bare W(100), one impact of a neutral 15 eV He atom, incident along the normal, on a line that passes 0.35 Å from W 1.5 Å below the top and 1.87 Å from W 3.1 Å below the top, slab at 0 K, at the moment of the greatest force on the projectile / RPBE on r2SCAN geometries (remark: not checked against measurements; one trajectory, not a mean) / E$_{pot}$ relative to the resting slab plus the isolated projectile: 13.59 eV
bare Pt(111), one impact of a neutral 14.3 eV Xe atom, incident at 45° from the normal, on a line that passes 1.37 Å from Pt at the top and 0.74 Å from Pt at the top, slab at 0 K, at the moment of the greatest force on the projectile / PBEsol on r2SCAN geometries (remark: not checked against measurements; one trajectory, not a mean) / E$_{pot}$ relative to the resting slab plus the isolated projectile: 4.54 eV
Si(100)-(2×1), with one H on each dimer atom, one impact of a neutral 50 eV Ar atom, incident along the normal, on a line that passes 1.92 Å from Si 1.2 Å below the top and 0.14 Å from Si 2.5 Å below the top, slab at 0 K, at the moment of the greatest force on the projectile / r2SCAN+rVV10 on r2SCAN geometries (remark: not checked against measurements; one trajectory, not a mean) / E$_{pot}$ relative to the resting slab plus the isolated projectile: 24.25 eV
C(0001) (graphite), one impact of a neutral 36 eV Ar atom, incident along the normal, aimed at a point 0.1 Å from the middle of the widest gap between the top atoms, on a line that passes 1.32 Å from C at the top and 1.36 Å from C at the top, slab at 0 K, at the moment of the greatest force on the projectile / r2SCAN (remark: not checked against measurements; one trajectory, not a mean) / E$_{pot}$ relative to the resting slab plus the isolated projectile: 20.05 eV